First-principles data

1. MgMnTeO₆ [#163]: r²SCAN+U vibrational Helmholtz free energy at 50 K 79 meV atom⁻¹, vibrational Helmholtz free energy at 100 K 78 meV atom⁻¹, vibrational Helmholtz free energy at 200 K 73 meV atom⁻¹, vibrational Helmholtz free energy at 298 K 61 meV atom⁻¹, vibrational Helmholtz free energy at 600 K -9 meV atom⁻¹, vibrational Helmholtz free energy at 1000 K -156 meV atom⁻¹
2. Sr₂Ag(PO₄)₂ [#12], at 300 K: r2SCAN third- to second-order force ratio F3/F2 in percent at classical thermal displacements 15, four-phonon percentage of the total scattering rate of heat-carrying phonons 15, Wigner coherence term as a percentage of total κL 12
3. AgCd₂GaSe₄ [#121]: r²SCAN+rVV10 formation energy per atom -0.62 eV atom⁻¹
4. NaVO2F2 [P21]: r2SCAN maximum squared thickness-shear coupling factor 16.1 %, highest e31,f under substrate clamping 1.13 C/m², max. energy harvesting FoM 12.0 GPa